Calculated properties

Formula  Space group  System  Functional  Remark  Result
amorphous indium-zinc oxide (1:3 In:Zn)  -  81 O atoms, pristine, quenched model 6  r2SCAN meta-GGA  not checked against measurements; a learned potential made the glass  initial-state O 1s core-electron binding energy (CEBE) relative to the mean of all O atoms, averaged across the 13 with bonds to 2 In and 2 Zn 0.04 eV; initial-state O 1s core-electron binding energy (CEBE) relative to the mean of all O atoms, averaged across the 7 with bonds to 3 In and 1 Zn 0.03 eV; initial-state O 1s core-electron binding energy (CEBE) relative to the mean of all O atoms, averaged across the 5 with bonds to 1 In and 2 Zn -0.37 eV; initial-state O 1s core-electron binding energy (CEBE) relative to the mean of all O atoms, averaged across the 33 with bonds to 1 In and 3 Zn 0.11 eV; mean O 1s core-level binding-energy shift in the initial-state approximation for the 3 sites bonded to 3 Zn, with respect to the mean of all O sites -0.57 eV; mean O 1s core-level binding-energy shift in the initial-state approximation for the 16 sites bonded to 4 Zn, with respect to the mean of all O sites -0.06 eV
H loss from adsorbed SiH3CH3 to give SiH2CH3* and H* on the Ni/Si termination of NiSi(111) after preadsorption of 6.9 Cl atoms nm⁻²  -  surface cell area 1.16 nm²  harmonic transition-state theory on optB88-vdW//rev-vdW-DF2  the same calculation in rev-vdW-DF2 missed its lab check on clean surfaces' barriers; the layer rearranges into a higher form than its reference, and a lower one may exist; the saddle has no imaginary mode on a rigid slab; the surface itself rearranges  log10 of the backward rate constant in site⁻¹ s⁻¹ at 300 °C and unit coverages 6.7
amorphous gallium-zinc oxide (1:1 Ga:Zn)  -  O atom (bonded to 1 Ga and 2 Zn at 1.82 to 2.01 Å), pristine, quenched model 6  LAK on r2SCAN geometries  such values missed their lab check; a learned potential made the glass  NQCC C_Q for ¹⁷O 3.22 MHz
reaction Sc(N(CH3)2)3* → Sc(N(CH3)2)2* + N(CH3)2* on Al/Sc-terminated Al3Sc(111) precovered with 10.3 H per nm²  -  surface cell area 2.03 nm²  rev-vdW-DF2  this method missed its lab check on clean surfaces' barriers  transition-state level on the energy profile, with the gas-phase reactant as zero -1.17 eV; change in apparent activation energy relative to the clean surface, both measured from the gas phase 0.84 eV
adsorbate-free hexagonal La2O3(0001)  -  surface O atom (bonded to 3 La, and to B of the adsorbate; 0.1 Å above the adsorbate-free surface's top heavy atom) beside reacted B2H6 (rearranged), adsorbed at a surface density of 0.83 × 10¹⁴ per cm²  HSE06 ΔSCF on r2SCAN+rVV10 geometries  its lab check passed, but had no case like this; other products may be lower; a little less sure, as it converged slowly  BE(O 1s) relative to E_vac of the surface prior to adsorption (single-line experimental calibration) 534.91 eV
rhombohedral InGaZnO4 (R3m) with As substituting for 11.1% of the Zn (1.4×10²¹ dopants per cm³)  -  layer-segregated Ga–Zn crystal, periodic neutral dopants, host r2SCAN lattice, Wyckoff site symmetry 1, SOC off  HSE06 on r2SCAN geometries  this method missed its lab check; another form is close in energy, and other methods may prefer it  theoretical bandgap shift of the undoped host with the same number of added electrons and a uniform compensating background -0.130 eV; absorption-edge blueshift for the pristine host with as many added electrons and a uniform compensating background 1.257 eV; electron optical mass in the jellium-doped pure host at equal carrier density 0.443 m_0; unscreened plasma energy ħω_p of the undoped host at the same electron density in jellium 2.06 eV
H-free a-SiO_xC_y with 9 at.% C (cell composition Si42C10O64)  -  reaction Si-C + CH3OH → Si-OCH3 + H-C of one molecule with one Si-C bond, attack at Si with 2 O and 2 C nearest neighbors, breaking a typical 1.93 Å bond to C, which has 4 Si neighbors and bond angles of 109°, 113° and 117° with that bond  PBE0-D3(BJ) on r2SCAN+rVV10 geometries  not checked against measurements; the glass is a bond-switching model; other bonds change too  insertion energy of the intact molecule from the gas phase to a site beside the bond in the empty glass -0.80 eV
gas-phase ion-pair formation e⁻ + YPhCl2 → YCl2⁺ + Ph⁻ + e⁻  -  -  CCSD(T)//ωB97X-D3(BJ)  not checked against measurements  thermochemical threshold Eth(0 K) 9.04 eV
the reaction SiCH3* → CH3* + Si* on Co/Si-terminated CoSi(100) precovered with 6.8 N per nm²  -  1.17 nm² cell  r2SCAN+rVV10//rev-vdW-DF2  the same calculation in rev-vdW-DF2 missed its lab check on clean surfaces' barriers; the surface itself rearranges; the layer rearranges into a lower form than its reference; the layer has a lower arrangement that the search missed; counts from the reactant's rearranged layer; may include a further rebuilding of the surface; the slab's lower magnetic state isn't used  ETS − EIS, with the adsorbed reactant as initial state 1.25 eV
Co  Fm-3m  kink in the B step (close-packed, with a triangular microfacet) on the (111) surface, unreconstructed, from the vicinal (9 11 5) surface with kinks 6.1 Å apart and terraces 7.1 Å wide  r2SCAN+rVV10 on rescaled PBEsol geometries  this method missed its lab check  kink energy 148 meV; mean thermal kink spacing x0 (independent-kink estimate, 25 °C) 39 nm; mean thermal kink spacing x0 (independent-kink estimate, 200 °C) 4.9 nm; mean thermal kink spacing x0 (independent-kink estimate, 400 °C) 1.8 nm
elementary step Si2H6* → 2 SiH3* over Ru(0001) in the presence of 2.5 coadsorbed acac ligands per nm²  -  1.59 nm² cell, acac: acetylacetonate  r2SCAN+rVV10//rev-vdW-DF2  the same calculation in rev-vdW-DF2 missed its lab check on clean surfaces' barriers; any barrier to entering the layer is left out  transition-state level on the energy profile, with the gas-phase reactant as zero -4.23 eV
solid Fe(C5H3BrI)(C5H5) (C5H3BrI has SMILES Brc1c[cH-]cc1I)  -  molecular solid, SG P212121, 4 f.u./primitive cell  rev-vdW-DF2  -  mean r(Fe–C) 2.031 Å; smallest intermolecular I–Br separation 3.52 Å; smallest intermolecular C–H separation 2.72 Å; smallest intermolecular Br–C separation 3.42 Å